## α-NaFeO2-type SrHfN2 (R-3m, #166), Li substitutional on Sr, at the defect's most favorable μ limit
r2SCAN with HSE06 band edges results
formation energy in the +3 charge state with the Fermi level at the valence band maximum: 0.42 eV
formation energy in the +2 charge state with the Fermi level at the valence band maximum: 0.99 eV
formation energy in the -1 charge state with the Fermi level at the valence band maximum: 1.38 eV

## Li5TlO4 (P4_2/nmc, #137), Mg substitutional on Tl, at the defect's most favorable μ limit
r2SCAN with HSE06 band edges results
formation energy in the +1 charge state with the Fermi level at the valence band maximum: 2.10 eV
formation energy in the 0 charge state with the Fermi level at the valence band maximum: 1.86 eV
formation energy in the -1 charge state with the Fermi level at the valence band maximum: 3.06 eV

## MgSnN2 (Pna2_1, #33), Li substitutional on Mg, chemical potentials set by the host's decomposition products
r2SCAN with HSE06 band edges results
remark: further charges may be stable
formation energy in the +1 charge state with the Fermi level at the valence band maximum: 3.23 eV
formation energy in the 0 charge state with the Fermi level at the valence band maximum: 2.46 eV
formation energy in the -1 charge state with the Fermi level at the valence band maximum: 3.19 eV

## CaZr(SO4)3 (R3c), interstitial Ca, in the growth that favours it most
r2SCAN with HSE06 band edges results
remark: further charges may be stable
formation energy in the +2 charge state with the Fermi level at the valence band maximum: -3.50 eV
formation energy in the +1 charge state with the Fermi level at the valence band maximum: 0.88 eV
formation energy in the 0 charge state with the Fermi level at the valence band maximum: 6.72 eV